Computed values

diamond (carbon), Mo_C defect, charge +2, Mo relaxed off the site, no free-carrier scattering, 1e20 defects/cm³ by r²SCAN + T-matrix and Boltzmann transport (remark: this method missed its lab check on dopants that give free carriers) => mean phonon-defect scattering rate τ⁻¹ at a frequency of 4 THz 4.3 ns⁻¹, mean phonon-defect scattering rate τ⁻¹ at a frequency of 6 THz 77 ns⁻¹, mean phonon-defect scattering rate τ⁻¹ at a frequency of 8 THz 850 ns⁻¹, mean phonon-defect scattering rate τ⁻¹ at a frequency of 12 THz 120 ns⁻¹, mean phonon-defect scattering rate τ⁻¹ at a frequency of 16 THz 190 ns⁻¹, mean phonon-defect scattering rate τ⁻¹ at a frequency of 24 THz 180 ns⁻¹
zinc blende gallium antimonide, antimony monovacancy (V_Sb), charge +3, no free-carrier scattering, 1e20 defects/cm³ by PBEsol (partly with r²SCAN force constants) + T-matrix and Boltzmann transport (remark: the same calculation in r2SCAN missed its lab check on dopants that give free carriers; the defect's scattering is probably a little low; the host's gap nearly or wholly closes in this functional; a lower structure may have been missed; this charge state may not be the stable one) => mean phonon-defect scattering rate τ⁻¹ at a frequency of 0.5 THz 1.6 ns⁻¹, mean phonon-defect scattering rate τ⁻¹ at a frequency of 1 THz 43 ns⁻¹, mean phonon-defect scattering rate τ⁻¹ at a frequency of 1.5 THz 120 ns⁻¹, mean phonon-defect scattering rate τ⁻¹ at a frequency of 2 THz 110 ns⁻¹, mean phonon-defect scattering rate τ⁻¹ at a frequency of 3 THz 37 ns⁻¹
wurtzite zinc oxide (P6₃mc), Cr_Zn defect, charge +2, 2 unpaired electrons, no free-carrier scattering, 1e20 defects/cm³ by HSE06 (partly with r²SCAN force constants) + T-matrix and Boltzmann transport (remark: the same calculation in r2SCAN missed its lab check on dopants that give free carriers; the defect's scattering is probably a little low; leaves out scattering by the defect's spin or reorientation) => mean phonon-defect scattering rate τ⁻¹ at a frequency of 1.5 THz 1.2 ns⁻¹, mean phonon-defect scattering rate τ⁻¹ at a frequency of 2 THz 4.1 ns⁻¹, mean phonon-defect scattering rate τ⁻¹ at a frequency of 3 THz 49 ns⁻¹, mean phonon-defect scattering rate τ⁻¹ at a frequency of 4 THz 68 ns⁻¹
3C-SiC (F-43m), I on C's site, charge +1, no free-carrier scattering, 1e20 defects/cm³ by r²SCAN + T-matrix and Boltzmann transport (remark: this method missed its lab check on dopants that give free carriers; the defect's scattering is probably a little low) => mean phonon-defect scattering rate τ⁻¹ at a frequency of 2 THz 3.2 ns⁻¹, mean phonon-defect scattering rate τ⁻¹ at a frequency of 3 THz 490 ns⁻¹, mean phonon-defect scattering rate τ⁻¹ at a frequency of 4 THz 100 ns⁻¹, mean phonon-defect scattering rate τ⁻¹ at a frequency of 6 THz 51 ns⁻¹, mean phonon-defect scattering rate τ⁻¹ at a frequency of 8 THz 97 ns⁻¹, mean phonon-defect scattering rate τ⁻¹ at a frequency of 12 THz 110 ns⁻¹
rhombohedral ZnInGaO₄ (indium gallium zinc oxide) (R3m), Mn_Ga defect, ordered model, neutral, 4 unpaired electrons, 1e20 defects/cm³ by HSE06 (partly with r²SCAN force constants) + T-matrix and Boltzmann transport (remark: the same calculation in r2SCAN missed its lab check; leaves out scattering by the defect's spin or reorientation; the real, disordered material conducts heat much less well) => mean phonon-defect scattering rate τ⁻¹ at a frequency of 0.5 THz 0.0025 ns⁻¹, mean phonon-defect scattering rate τ⁻¹ at a frequency of 1 THz 0.034 ns⁻¹, mean phonon-defect scattering rate τ⁻¹ at a frequency of 1.5 THz 0.17 ns⁻¹, mean phonon-defect scattering rate τ⁻¹ at a frequency of 2 THz 0.53 ns⁻¹, mean phonon-defect scattering rate τ⁻¹ at a frequency of 3 THz 12 ns⁻¹, mean phonon-defect scattering rate τ⁻¹ at a frequency of 4 THz 7.4 ns⁻¹
zinc blende Ge₀.₅Si₀.₅, Ptᵢ defect, ordered model, neutral, 1e20 defects/cm³ by HSE06 (partly with r²SCAN force constants) + T-matrix and Boltzmann transport (remark: the same calculation in r2SCAN missed its lab check; from a small supercell, whose images affect the defect strongly; the real, disordered material conducts heat much less well; rough, as an atom is too loosely held to be harmonic) => mean phonon-defect scattering rate τ⁻¹ at a frequency of 0.5 THz 0.096 ns⁻¹, mean phonon-defect scattering rate τ⁻¹ at a frequency of 1 THz 140 ns⁻¹, mean phonon-defect scattering rate τ⁻¹ at a frequency of 1.5 THz 41 ns⁻¹, mean phonon-defect scattering rate τ⁻¹ at a frequency of 2 THz 170 ns⁻¹, mean phonon-defect scattering rate τ⁻¹ at a frequency of 3 THz 85 ns⁻¹, mean phonon-defect scattering rate τ⁻¹ at a frequency of 4 THz 110 ns⁻¹
hexagonal indium nitride, Oᵢ defect, charge +1, 1 unpaired electron, no free-carrier scattering, 1e20 defects/cm³ by PBEsol (partly with r²SCAN force constants) + T-matrix and Boltzmann transport (remark: the same calculation in r2SCAN missed its lab check on dopants that give free carriers; the defect's scattering is probably a little low; leaves out scattering by the defect's spin or reorientation; from a small supercell, whose images affect the defect strongly; the host's gap nearly or wholly closes in this functional; rough, as an atom is too loosely held to be harmonic) => mean phonon-defect scattering rate τ⁻¹ at a frequency of 0.5 THz 0.030 ns⁻¹, mean phonon-defect scattering rate τ⁻¹ at a frequency of 1 THz 0.79 ns⁻¹, mean phonon-defect scattering rate τ⁻¹ at a frequency of 1.5 THz 12 ns⁻¹, mean phonon-defect scattering rate τ⁻¹ at a frequency of 2 THz 91 ns⁻¹, mean phonon-defect scattering rate τ⁻¹ at a frequency of 3 THz 56 ns⁻¹, mean phonon-defect scattering rate τ⁻¹ at a frequency of 4 THz 38 ns⁻¹
m-hafnium oxide, Au_Hf defect, charge -3, Au relaxed off the site, like an interstitial beside a vacancy, no free-carrier scattering, 1e20 defects/cm³ by PBEsol (partly with r²SCAN force constants) + T-matrix and Boltzmann transport (remark: the same calculation in r2SCAN missed its lab check on dopants that give free carriers; the defect's scattering is probably a little low; the host's anharmonic force constants fit less well than usual) => mean phonon-defect scattering rate τ⁻¹ at a frequency of 1.5 THz 180 ns⁻¹, mean phonon-defect scattering rate τ⁻¹ at a frequency of 2 THz 130 ns⁻¹, mean phonon-defect scattering rate τ⁻¹ at a frequency of 3 THz 120 ns⁻¹, mean phonon-defect scattering rate τ⁻¹ at a frequency of 4 THz 110 ns⁻¹, mean phonon-defect scattering rate τ⁻¹ at a frequency of 6 THz 140 ns⁻¹, mean phonon-defect scattering rate τ⁻¹ at a frequency of 8 THz 160 ns⁻¹